Cs2PdSe2 [Immm] was studied in r2SCAN+rVV10, where its highest zone-centre vibrational wavenumber excluding the longitudinal-optical (LO) shift equals 230 cm^-1, its Raman scattering efficiency of the strongest peak above 50 cm⁻¹ equals 538.6 10⁻⁹ per cm and steradian, its total Raman scattering efficiency above 50 cm⁻¹ (excluding LO modes) equals 1447.9 10⁻⁹ per cm and steradian and its integrated intensity of the dominant Raman line normalised to the sum over all lines above 50 cm⁻¹ (LO lines excluded) equals 37 %.

CrRuP4 [P2/m] was studied in r²SCAN, where its largest principal effective mass of holes equals 2.31 m_0, its vertical energy spacing from the valence band edge to the next band below equals 0.35 eV, its smallest splitting between the lowest and next conduction bands near the conduction band minimum equals 0.46 eV and its minimum energy spacing between the highest and second-highest valence bands near the band edge equals 0.13 eV.

Within r²SCAN, In2TiO5 (indium titanate) [Pnma] is found to have a net magnetization of 0.0 μB per atom.

NaBP2O7 [Pcca] was studied in r²SCAN, where its formation energy equals -2.4 eV/atom.

Within a calculation of effective masses (r2SCAN on HSE06's structure, without spin-orbit coupling), CaMg4O5 [R-3m] is found to have a largest principal effective mass of holes of 2.97 m_0, a vertical energy spacing from the valence band edge to the next band below of 0.10 eV, a smallest splitting between the lowest and next conduction bands near the conduction band minimum of 3.73 eV and a minimum energy spacing between the highest and second-highest valence bands near the band edge of 0.02 eV.

NaRhIrAs2 [I-4m2] was studied in r²SCAN, where its pressure coefficient of the highest zone-center phonon frequency equals 3.34 cm⁻¹ per GPa, its Gruneisen parameter of the highest-frequency Gamma-point phonon equals 0.62, its pressure coefficient of the highest-frequency Raman mode equals 3.34 cm⁻¹ per GPa, its smallest zone-centre mode Grüneisen parameter γi (ω > 50 cm⁻¹) equals 0.02, its hydrostatic bulk modulus equals 47 GPa and its highest zone-centre vibrational wavenumber excluding the longitudinal-optical (LO) shift equals 253 cm^-1.

ReAsSe [Pmn21] was studied in r2SCAN+rVV10, where its formation energy equals -0.2 eV/atom.

Within r²SCAN, Li2ZrTeO6 [R3] is found to have a ρ of 5.10 g/cm^3 and a formation energy with respect to competing phases of -2 meV atom⁻¹.

Within PBEsol, from the optical spectrum, SrY3Pd4 [Im-3m] (wavelength: 633, thickness: 10) is found to have an intraband plasma energy ħω_p of 5.67 eV.

LiMnSb [P4/nmm] was studied in r2SCAN+rVV10, where its CBM effective mass equals 1.48 m_0.

Within r²SCAN, MgIr3Si7 [R-3c] is found to have a net magnetization of 0.0 μB per atom.

beta-palladium hydride (temperature: 300) was studied in PET-OMAD, anharmonic (SCPH) (on a structure that the potential relaxed and DFT didn't), where its static ω_min in the supercell (SCPH, ML potential, T = 300 K) equals 42 cm^-1, its static frequency of the softest cell-doubling mode at 300 K (SCPH, machine-learned potential) equals 86 cm^-1, its SCPH anharmonicity score at 300 K computed with a machine-learned interatomic potential equals 0.63, its vibrational free energy at 300 K from SCPH with a machine-learned potential equals 25.6 meV atom⁻¹ and its dynamical stabilization temperature (SCPH, machine-learned potential) equals 0.0 K.

Ag2Se [P21/c] was studied in r2SCAN+rVV10, where its net magnetization equals 0.0 μB per atom.

LuCuHgSe3 [R3m] was studied in GGA-PBE, where its calculated band gap equals 0.0 eV.

Within r²SCAN, RhH (rhodium monohydride) [F-43m] is found to have a maximum local magnetic moment of 0.50 μ_B, a μ_0M_s of 0.44 T, an absolute DOS spin polarization at EF of 62 % and a lowest energy among non-FM spin configurations, referenced to FM of 39.4 meV per magnetic atom.

NaHf2N3 [Cmcm] was studied in HSE, where its formation energy equals -1.4 eV/atom.